DFT results

[hybrid DFT (HSE06)] RbSe (space group P-6m2): theoretical band gap = 1.72 eV